According to PET-OMAD-S (machine-learned potential), NiTi (P21/m) (-2% uniaxial deformation along [100]) has a lowest optical phonon at the zone centre (negative if imaginary) of 156.4 cm⁻¹.
At the r²SCAN level, CrIr5 (Cmmm) (in the CrCu5 lattice) shows a mean distance to the nearest neighbour of 2.534 Å and a mean distance from the Ir site to its 12 nearest neighbours of 2.583 Å.
According to r²SCAN, STe5Zn6 (C222) has a calculated band gap of 1.70 eV.
At the PET-OMat-S (machine-learned potential) level, CN2Ta5Zr (P3m1) shows an elastic constant C44 of 94.68 GPa, a Poisson's ratio (Hill average) of 0.306, a longitudinal speed of sound in a polycrystal of 5.159 km/s, a transverse speed of sound in a polycrystal of 2.728 km/s and an elastic Debye temperature of 376.2 K.
According to GGA-PBEsol, O8Si3Ti (Pmmm) (remark: without LO-TO splitting) has a highest zone-center phonon of 918 cm⁻¹.
At the LDA level, HfPd (Pmma) shows a density of states within about 0.2 eV of the Fermi level of 0.898 states/eV per atom and a mean Fermi velocity of 3.917 10⁵ m/s.
At the GGA-PBEsol level, Ba2CrNbO5S (I4mm) (remark: not the ground state; doubtful: the cell and its end members may not have kept one structure) shows an energy of mixing from Ba2CrNbO6 and Ba2CrNbS6 in the Fm-3m structure of 134.2 meV/atom.
At the GGA-PBEsol level, Rh3Sb (Pm-3m) shows a density of states within about 0.2 eV of the Fermi level of 0.622 states/eV per atom and a mean Fermi velocity of 3.100 10⁵ m/s.
At the vdW-DF2 level, Ga2NiSe4 (I-4) shows a density of states within about 0.2 eV of the Fermi level of 0.636 states/eV per atom, a spin polarisation near the Fermi level of -74.72 % and a largest spin moment on one atom of 1.119 μB.
At the AM05 level, ordered Na0.25K0.75Br (Cmmm) shows an electron effective mass of 0.37 electron masses.
According to AM05, CZr2 (R-3m) has a volume of 16.8 Å³ per atom.
At the WC level, Ag3Cl6In2Li (C2) (remark: doubtful: it includes the strain energy of another functional's geometry) shows an energy of mixing from Li2InCl3 and Ag2InCl3 in the Immm structure of 5.291 meV/atom.
At the GGA-PBEsol level, ordered Cs0.5K0.5AlPb (P4mm) shows a density of 5.264 g/cm³, a mean distance to the nearest neighbour of 3.130 Å, a lattice constant a of 4.673 Å, a lattice constant c of 9.251 Å and a mean distance from the Al site to its 4 nearest neighbours of 2.916 Å.
According to PET-MAD-S 1.6+D3(BJ) (machine-learned potential), AsInS4Zn (Imma) has a bulk modulus of 76 GPa.
According to HSE06+D3(BJ), ordered AlTeBr0.25Cl0.25I0.5 (P1) (remark: without LO-TO splitting) has a highest zone-center phonon of 522 cm⁻¹.
According to r²SCAN, Br2HK (R-3m) (remark: without LO-TO splitting) has a highest zone-center phonon of 836 cm⁻¹.
According to r²SCAN, PdSb3Zr2 (P-4m2) has a volume of 22.5 Å³ per atom.
At the r2SCAN+D3(BJ) level, ordered In2S1.5Se0.5Te (R3m) shows a calculated band gap of 0.00 eV.
At the HSE level, CrH6Mg (R-3) shows a calculated band gap of 0.00 eV.
At the MACE-MPA-0 (machine-learned potential) level, AgTlSTe (I212121) (remark: without LO-TO splitting) shows a highest zone-center phonon of 214 cm⁻¹.
At the GGA-PBEsol level, CMoN2Ta2 (Ama2) shows a formation energy of -0.78 eV per atom.
At the SevenNet-0 (machine-learned potential) level, HfO5Sc2 (C2/c) shows a shear modulus (Hill average) of 67.19 GPa, a Young's modulus (Hill average) of 176.6 GPa, a Poisson's ratio (Hill average) of 0.314, a longitudinal speed of sound in a polycrystal of 6.571 km/s, a transverse speed of sound in a polycrystal of 3.419 km/s and an elastic Debye temperature of 489.8 K.
At the GGA-PBEsol level, Ag2AuZn (P4/mmm) shows a resistivity times mean free path, ρλ (mean over directions) of 8.938 10⁻¹⁶ Ω m², a resistivity times mean free path, ρλ (in the basal plane) of 8.864 10⁻¹⁶ Ω m², a resistivity times mean free path, ρλ (along c) of 9.089 10⁻¹⁶ Ω m², a Poisson's ratio (Hill average) of 0.384, a longitudinal speed of sound in a polycrystal of 3.756 km/s and a transverse speed of sound in a polycrystal of 1.629 km/s.
At the GGA-PBEsol level, ordered In0.25Ga0.75P0.75Sb0.25 (Pm) (remark: without LO-TO splitting) shows a highest zone-center phonon of 342 cm⁻¹.